Computed values

PET-OMat-S (machine-learned potential) gives ordered Ge0.7Si0.3 (R3m, #160) (ε_biax = +1.6% in the (10-10) plane) a volume of 23.3 Å³/atom.
rev-vdW-DF2 predicts that thortveitite (scandium disilicate) has a hole mass (harmonic mean over directions) of 3.260 m_e.
GGA-PBEsol gives YAlO3 (yttrium orthoaluminate) (Imma, #74) a mean electron mass of 0.74 m_e.
r2SCAN meta-GGA gives CaF2-type cobalt disilicide (under 10 GPa) a lowest optical phonon at the zone centre (negative if imaginary) of 372.0 cm⁻¹.
DFT-LDA predicts that Mg2VO4 (Fd-3m, #227) (AFM, alternating (001) planes) has a density of 3.884 g/cm³ and a mean distance to the nearest neighbour of 1.872 Å. Experimentally, Mg2VO4 (spinel, Fd-3m) has a density of 3.66 g/cm³ (X-ray density).
DFT-LDA gives Nb2W2Se7Te (Cm, #8) (under biaxial strain of +3% in the (100) plane, other dimensions fixed) a calculated band gap of 0.00 eV.
GGA-PBEsol predicts that ordered Ba0.5Sr0.5Si2 (I-4m2, #119) (under biaxial strain of +1.5% in the (001) plane, other dimensions fixed) has a density of states within about 0.2 eV of the Fermi level of 0.309 states/eV per atom, an energy relative to the unstrained cell of 3.698 meV/atom and a mean in-plane stress, positive in tension of 1.672 GPa.
PBE+D3(BJ) predicts that IrPtO4 (P-3m1, #164) has a density of states within about 0.2 eV of the Fermi level of 0.445 states/eV per atom, a shear modulus (Hill average) of 48.29 GPa, a Young's modulus (Hill average) of 120.6 GPa, an elastic constant C11 of 359.2 GPa, an elastic constant C12 of 108.7 GPa and an elastic constant C13 of 23.71 GPa.
HSE06@PBE gives K4CdAs2 (R-3m, #166) a calculated band gap of 1.25 eV.
GGA-PBEsol predicts that MgCdZn2O4 (P3m1) (+1.5% uniaxial strain along [11-20]) has a volume of 12.9 Å³/atom.
GGA-PBEsol predicts that RbK5Br6 (C2/m, #12) has a mean electron mass of 0.37 m_e.
PBE+U gives Li2MnGaO4 (C2, #5) a largest spin moment on one atom of 3.850 μB.